Calculated properties

- S diffusion along the coincidence interface of Rh(111) with Ti-terminated TiN(111), matched at 16:13 surface cells, rotated by 13.9°, TiN strained by -0.4% and -0.4%: DFT (PBEsol) (remark: the same calculation in r2SCAN missed its lab check; an idealized interface; may depend on the cell's width) migration barrier of the S_Rh–V_Rh complex in the [1̄01] direction 2.08 eV, migration barrier of the S_Rh–V_Rh complex in the [12̄1] direction 2.08 eV